Calculated properties

crystal  symmetry  system  method  result
ordered Ga0.75Al0.25As0.75P0.25  Pm  -  B3PW91  computed band gap 2.08 eV
BaAl2ZrO6  R32  at 1.5 GPa  GGA-PBEsol  lattice constant a 5.337 Å; lattice constant c 13.08 Å; density 5.845 g/cm³; mean distance to the nearest neighbour 1.992 Å; shortest distance from Al to its first shell of neighbours 1.867 Å; longest distance from Al to its first shell of neighbours 2.011 Å